Q: What does DFT-PBE give for a neutral Hf-on-Nb antisite in Hf2TaNbC4 (P2/m) (32-atom cell, from the pure elements)?
A: The defect formation energy is -0.8 eV.

Q: What does DFT-r2SCAN give for a neutral As-on-Nb antisite defect (AsNb) (next to 2 As and 4 P) in Nb₂AsP (Imm2, no. 44) (36-atom cell, from the pure elements)?
A: The defect formation energy is 4.1 eV.

Q: What does DFT-PBEsol give for a neutral vacancy (VIr) in fcc iridium (Fm3̄m, no. 225) (27-atom cell, from the pure elements) (remark: doubtful)?
A: The defect formation energy is 2.4 eV.
Measurements on Ir (Fm-3m) find a vacancy formation energy of 1.97 eV.

Task: estimate the PBE+D3(BJ) result for a neutral S-site vacancy (VS) (site 3 of 3) in Zr₂S₃Se (P3m1, no. 156) (54-atom cell, from the pure elements) (remark: doubtful).
Answer: defect formation energy 3.4 eV

Task: estimate the DFT-r2SCAN result for a neutral C-site vacancy (VC) (next to 6 Ta) in AlTaTiC (P3̄m1, no. 164) (32-atom cell, from the pure elements) (remark: doubtful: it includes the strain energy of another functional's geometry).
Answer: defect formation energy 2.7 eV

Q: What does DFT-PBEsol give for a neutral Mg-on-Cd antisite in Mg2CdZnO4 (R-3m) (32-atom cell, from the pure elements)?
A: The defect formation energy is -3.3 eV.

Task: estimate the SevenNet-0 (machine-learned potential) result for a neutral Ge vacancy (site 2 of 2) in GeSi2N4 (Pm) (28-atom cell, from the pure elements).
Answer: defect formation energy 8.4 eV

Task: estimate the DFT-PBE result for a neutral Bi-site vacancy (VBi) in bismuth oxytelluride (I4/mmm, no. 139) (25-atom cell, from the pure elements).
Answer: defect formation energy 2.8 eV

Q: What does PBE+D3(BJ) give for a neutral S-on-Se antisite (site 2 of 5) in W3MoS3Se5 (P3m1) (36-atom cell, from the pure elements)?
A: The defect formation energy is -0.6 eV.

Q: What does revPBE give for a neutral As-on-Ga antisite defect (AsGa) (site 3 of 3) in AlGaAs₂ (P1, no. 1) (24-atom cell, from the pure elements) (remark: doubtful: it includes the strain energy of another functional's geometry)?
A: The defect formation energy is 2.3 eV.

Task: estimate the PET-OMat-S (machine-learned potential) result for a neutral Sn-on-S antisite defect (SnS) (next to 3 Sn) in PtSnS₂Se₂ (P3m1, no. 156) (24-atom cell, from the pure elements) (remark: doubtful: it includes the strain energy of another functional's geometry).
Answer: defect formation energy 1.5 eV

Q: What does DFT (LDA) give for a neutral Li-site vacancy (VLi) (4-fold site) in LiH₂N (C2, no. 5) (32-atom cell, from the pure elements) (remark: doubtful: it includes the strain energy of another functional's geometry)?
A: The defect formation energy is 3.9 eV.

Q: What does DFT-PBEsol give for a neutral As-site vacancy (VAs) (site 1 of 3) in GaAl₅NP₂As₃ (Cm, no. 8) (36-atom cell, from the pure elements) (remark: doubtful: it includes the strain energy of another functional's geometry)?
A: The defect formation energy is 2.5 eV.

Q: What does DFT-r2SCAN give for a neutral Nb-site vacancy (VNb) in WNbSe₄ (P6̄m2, no. 187) (54-atom cell, from the pure elements) (remark: doubtful: it includes the strain energy of another functional's geometry)?
A: The defect formation energy is 4.7 eV.

Q: What does r2SCAN+D3(BJ)-ATM give for a neutral Te-site vacancy (VTe) in zinc orthotellurate (R3, no. 146) (40-atom cell, from the pure elements)?
A: The defect formation energy is 12.3 eV.

Task: estimate the PET-OMat-S (machine-learned potential) result for a neutral Ta-site vacancy (VTa) in TaBaO₃ (Pm3̄m, no. 221) (35-atom cell, from the pure elements).
Answer: defect formation energy -0.6 eV